DFT results

ZnO, sodium-for-zinc substitution complexed with a missing oxygen atom, net spin 1 μB at charge 0 and 0 μB at charge -1 / DD-r2SCAN (remark: one charge is never the lowest (negative U); from an extrapolated curve; such barriers missed their lab check, and real ones can be far lower) / height of the crossing point above the initial-state minimum in the configuration coordinate diagram, hole capture at q = -1: 0.61 eV
elementary step BH3* → BH2* + H* on O-covered Ru(0001) with 11.8 preadsorbed O atoms per nm², 1.02 nm² cell / RPBE//rev-vdW-DF2 (remark: any barrier to entering the layer is left out) / energy of the activated complex relative to the reactant in the gas phase: -0.61 eV
fourth transition state in the aqueous cleavage of the Si-H bond of SiH2(NH2)-H (a cluster model of hydrogen-rich nitride or polysilazane) by OH⁻, 3 further explicit waters, etchant at 1 mol/L, associative path; at this point: Si-H breaks / ωB97M-V/SMD//B3LYP-D4 / Si–H(leaving group) Wiberg bond index: 0.23 / intrinsic atomic orbital (IAO) charge on the Si center: 1.25 e / IAO charge on the leaving H: -0.47 e
monoclinic ZrO2, calcium-for-zirconium substitution complexed with a nitrogen-for-oxygen substitution, charge +3, at a 3-fold site of O, C1 symmetry, local vibrational mode: the highest of 3, mainly a stretch of O-N / PBEsol at r2SCAN's lattice (remark: its lab check passed, but had no case like this; the structure may be metastable in r2SCAN) / harmonic vibrational frequency: 1365 cm-1
gas-phase dissociative electron attachment e⁻ + Mg(EtCp)(OH) → Mg(EtCp) + OH⁻ / B2GP-PLYP-D3(BJ)//ωB97X-D3(BJ) (remark: not checked against measurements) / thermodynamic threshold (T = 0 K): 2.92 eV
pristine (111) facet of Au, ordered monolayer of the carboxylic acid C7H5F9O2 (R-COOH → RCOO* + ½ H2, R = 1H,1H,2H,2H-perfluorohexyl), 2.75 molecules per nm², 1 per cell / rev-vdW-DF2 (remark: not checked against measurements; without the herringbone reconstruction) / SAM formation energy per molecule vs the unfunctionalized surface and gas-phase precursor (negative if exothermic): -0.11 eV / area-normalized reaction energy with respect to the uncoated substrate and the vapor (negative values favorable): -0.3 eV/nm² / bare-substrate work function: 5.48 eV
α-Al2O3 (R-3c, no. 167), calcium-for-aluminum substitution complexed with a hafnium-for-aluminum substitution, charge -1, spin 1/2, about C3 symmetry, nucleus: Hf with 6 O at 2.06 to 2.13 Å, part of the defect and with the most spin / HSE (remark: hardly checked against measurements for such a metal; the orbital term is left out, and may be large; the isotropic part lacks core polarization) / isotropic hyperfine coupling constant of ¹⁷⁷Hf: 47.7 MHz / axial part (A∥ − A_iso)/2 of the ¹⁷⁷Hf hyperfine tensor: 11.8 MHz
cubic Y2O3 (Ia-3, no. 206), vacancy-assisted diffusion of substitutional lanthanum on yttrium sites, path: the lowest for long-range travel, charge -3 / HSE (remark: not checked against measurements) / activation energy for migration: 2.84 eV
cubic diamond (C), palladium at a substitutional site, charge -2, spin 1, about C3v symmetry, nucleus: Pd with 12 C at 1.88 to 2.56 Å, part of the defect and with the most spin / PBEsol on HSE06 geometries / spin density integrated over the atom's Voronoi cell: 0.553 electrons
GaAs(110) slab, initially bare, with Cl surface coverage of 13.3 atoms per square nanometre, reaction Cl(g) → Cl(surface), 1.35 nm² cell / r2SCAN+rVV10 (remark: this method missed its lab check on metals; a rebuilt layer, which a real surface needn't reach) / mean reaction energy between zero coverage and this coverage: -2.97 eV
Hf substituting for Si close to the interface of SiO2 with the polar 4H-SiC surfaces, 2.5 Å into the amorphous SiO2 from interface 2, the C face, (000-1), of 4H-SiC against SiO2, at a site bonded to 1 C + 3 O / HSE (remark: one site in one model; shallow levels aren't counted; includes a wider rearrangement of the stack; its rebonding leaves an atom further out short of a bond) / stable charge state q at E_F = E_V (4H-SiC): 1 e / defect charge state with the Fermi level at the conduction band edge of 4H-SiC: -2 e
a-InGaZnO4 obtained at a quenching rate of 3 K ps⁻¹, O atom (bonded to 1 In, 1 Ga and 2 Zn; 3.78 Å from the defect) at an O vacancy (charge +2; the missing O was bonded to 1 In and 1 Ga; nearest metals In at 2.3 Å, Zn at 2.9 Å, Ga at 3.1 Å, In at 3.2 Å and In at 3.3 Å) / r²SCAN (remark: such values missed their lab check; a learned potential made the glass; includes a lasting rearrangement of the glass) / ¹⁷O quadrupolar coupling constant C_Q: 1.87 MHz / η (EFG): 0.44
pristine (111) facet of Al, ordered monolayer of the phosphonic acid C10H6F17O3P (R-PO(OH)2 → RPO3* + H2, R = 1H,1H,2H,2H-perfluorodecyl), 3.63 molecules per nm², 1 per cell / r2SCAN+rVV10 on rev-vdW-DF2 geometries (remark: this kind of calculation missed its lab check; such changes were mostly too negative; a thicker slab binds a little more weakly) / WF shift vs. uncoated substrate: 0.86 eV
the gas-phase reaction Al(SiH3)3 → Al(SiH3)2 + SiH3 / a collision-limit estimate on ωB97M(2)//PBE0-D3(BJ) (remark: not checked against measurements) / upper limit of log10 k∞ (k∞ in s⁻¹) at 200 °C: -12.8 / upper limit of log10 k∞ (k∞ in s⁻¹) at 300 °C: -7.4 / upper limit of log10 k∞ (k∞ in s⁻¹) at 400 °C: -3.6
α-cristobalite SiO2(101) with 4.9 single silanols per nm², C atom (in C4H12NOSi; bonded to N and 3 C) of the adsorbed product of the step O-SiH2(NHtBu)* + OH → O-SiH(NHtBu)(OH)* + H (earlier: SiH2(NHtBu)2 binds at O-H and loses NHtBu as tBuNH2), coverage 0.61 per nm² / r2SCAN on r2SCAN+rVV10 geometries (remark: the product may have lower forms) / Bader effective charge of carbon in the ground state: 0.42 e / final-state Bader charge of C, including the core-hole charge: -0.71 e / adsorbate Bader electron gain in the core-hole state (overstates charge transfer): 0.09
Zn substituting for Cu at the Σ5 (210)[001] symmetric tilt grain boundary in fcc Cu, one Zn atom per 0.14 nm² of boundary, pulled along its normal at 0 K with the lateral lattice held, 30-site bicrystal 3.6 Å across at its narrowest with boundaries 12 Å apart / r²SCAN (remark: not checked against measurements; too small to tell from the scatter between runs) / ideal tensile strength change Δσ_max/σ_max(clean GB): -4.0 %
substitutional carbon (C_O) near the interface in an amorphous HfO2-on-In3GaZn2O8 stack, both layers amorphous, 0.5 Å into the amorphous In3GaZn2O8 from interface 1 / TASK (remark: one site in one model; one charge is only metastable; the glass itself may hold the carrier; the defect moves or rebonds away from this site; includes a wider rearrangement of the stack; the same calculation in HSE06 missed its lab check) / Fermi level above the amorphous In3GaZn2O8 VBM at which charge states +6 and +4 have equal formation energy: 2.19 eV
SiH3N(CH3)2(ads) → SiH2N(CH3)2(ads) + H(ads) on TaSi2(10-12) (Si termination, Si precoverage 11.8 nm⁻²), 1.53 nm² cell / harmonic transition-state theory on RPBE//rev-vdW-DF2 (remark: the saddle has no imaginary mode on a rigid slab; may be too fast, as any rise to the separated fragments isn't counted) / log10(k_f/s⁻¹) at 200 °C: 3.8 / log10(k_f/s⁻¹) at 300 °C: 5.2 / log10(k_f/s⁻¹) at 400 °C: 6.1 / base-10 logarithm of the reactive sticking coefficient at 300 °C: -12.4
initially clean m-WO3(001) after O → 2 F exchange at 0.9 O sites per nm², 1.08 nm² cell / HSE06//r2SCAN+rVV10 / E_vac(modified) − E_vac(unmodified), each relative to the potential deep in the slab: 0.29 eV
polar o-ZrO2 with 6.25% of the cations replaced by Mg and 3.12% of the O sites left vacant as compensation, (001) film at 0% biaxial strain, one quasi-random Zr30Mg2O62 cell, uniform polarization reversal with oxygen crossing the cation planes, through Pbcm / r2SCAN+rVV10 (remark: this method missed its lab check; the polar phase is strongly distorted; includes an atom's hop to another site; real films switch at far lower fields) / intrinsic coercive field for forward switching, from the steepest slope of the energy path: 21.6 MV/cm / backward intrinsic coercive field (maximum-slope estimate from the switching path): 11.9 MV/cm
4H-SiC, fluorine-for-carbon substitution complexed with a titanium-for-silicon substitution, 4H polytype, charge 0, spin 1/2, on the hexagonal site of Si and the quasi-cubic site of C, about Cs symmetry, nucleus: Si with 4 C at 1.87 to 1.90 Å, 3.25 Å from the atom with the most spin, mean of 2 alike / DD-PBE0 on HSE06 geometries / spin density integrated over the atom's Voronoi cell: 0.002 electrons
single Sb adatom on the Mo(211) surface / transition-state theory on PBEsol with r2SCAN+rVV10's prefactor (remark: the same calculation in r2SCAN+rVV10 missed its lab check on barriers) / site-to-site jump frequency per path along the second-easiest direction at 25 °C: 1.3e-15 s⁻¹ / site-to-site jump frequency per path along the second-easiest direction at 100 °C: 3.7e-10 s⁻¹ / site-to-site jump frequency per path along the second-easiest direction at 250 °C: 0.00061 s⁻¹ / site-to-site jump frequency per path along the second-easiest direction at 400 °C: 1.7 s⁻¹
BN (F-43m), interstitial H, net spin 1 μB at charge 0 and 0 μB at charge -1, in a metastable form at charge 0 / r2SCAN + one-dimensional multiphonon theory with HSE06 coupling (remark: depends on where the coupling is taken; such values missed their lab check badly, and real capture can be far faster) / direct multiphonon-emission cross section for conduction-band electron capture at 300 K, q = 0: 2.1e-15 cm²
AlN, nitrogen interstitial complexed with a nitrogen interstitial, charge -1, spin 1/2, about C1 symmetry, nucleus: Al with 5 N at 1.90 to 2.00 Å, 1.91 Å from the atom with the most spin / r2SCAN on HSE06 geometries (remark: the sign means little, as η is near 1) / e²qQ/h of ²⁷Al: -9.50 MHz
Mg on Hf's site in a stack of amorphous HfO2 between TiN(001) electrodes, 2.4 Å from the electrode's outer plane at interface 1, at a site bonded to 1 N + 5 O, 8.6×10¹³ per cm² / LAK (remark: one site in one model; only its sign was checked against measurements) / ΔSBH for electrons (positive = increase in effective work function): 0.28 eV
antipolar orthorhombic (Pbca) Hf0.5Zr0.5O2 doped with 12.5 cat.% Ce, clamped to the polar phase's (001) plane at 0% biaxial strain, in its own lowest orientation, one quasi-random Hf14Zr14Ce4O64 cell / r2SCAN+rVV10 (remark: not checked against measurements) / pseudocubic short-axis length: 5.076 angstrom / pseudocubic lattice parameter b_pc, with a_pc ≤ b_pc ≤ c_pc: 5.093 angstrom / maximum pseudocubic lattice parameter: 5.289 angstrom
Zn2SnO4 (P4122), interstitial Au / r2SCAN with HSE06 band edges (remark: a lower state may be missing; the guest may have taken a host atom's site; spin-orbit coupling matters here, and is left out; less sure for a partly filled d or f shell; a charge may not be stable; an unsure finite-size correction; the carriers may be the host's own; the host's gap may be too narrow) / transition level ε(+5/+4) measured from the VBM: 0.27 eV / transition level ε(+5/+4) measured down from the CBM: 3.00 eV
*CH3NCH2 → *CH2NCH2 + *H on Ni2Al3(10-11) (Al-terminated) / r2SCAN+rVV10//rev-vdW-DF2 (remark: the same calculation in rev-vdW-DF2 missed its lab check) / barrier height from the adsorbed reactant to the transition state: 0.78 eV / energy of the activated complex relative to the reactant in the gas phase: -1.90 eV
aqueous Si–O bond cleavage by H2O, assisted by NH3, in the low-k organosilicate model cluster Si(OSiH3)(CH3)2-OSiH3, 3 further explicit waters, etchant at 1 mol/L, associative path / LC-ωPBE-D3(BJ)/SMD//B3LYP-D4 (remark: this method missed its lab check) / Gibbs energy change ΔG for forming the prereaction complex from the separated reactants at 25 °C: 32.5 kJ/mol / Gibbs free energy difference ΔG at 25 °C of transition state 1 (Si-O formation accompanied by H transfer) with respect to the sum of the isolated reactants: 75.5 kJ/mol / ΔG(INT) vs. separated reactants (adduct, 25 °C): 76.2 kJ/mol / Gibbs energy at 25 °C of the second transition state, where the silicon–oxygen bond breaks, referenced to infinitely separated reactants: 89.1 kJ/mol / ΔG_PC relative to isolated reactants (T = 25 °C): 32.5 kJ/mol
additional silver atom in the amorphous Si3N4 matrix, Fermi level at mid-gap / HSE06 on r2SCAN geometries (remark: not checked against measurements; a learned potential made the glass; the guest binds to a flaw of the glass in some cells) / energetically favored charge state: 1 e
Al(CH3)2Cl adsorbed on Al-terminated RuAl(100) precovered with 3.1 (Cp) per nm², 1.61 nm² cell / r2SCAN+rVV10//rev-vdW-DF2 (remark: the same calculation in rev-vdW-DF2 missed its lab check on clean surfaces; the clean surface's cell may differ in width; it binds differently on the clean surface) / weakening of adsorption relative to the clean surface (positive if weaker): 0.95 eV
adsorbed BH2N(C(CH3)(NCH3))(CH3) on the (111) surface of nickel / rev-vdW-DF2 (remark: this method missed its lab check on binding energies; a lower, chelated state may have been missed) / harmonic Gibbs free energy of adsorption at 10 Pa and 400 °C: -0.21 eV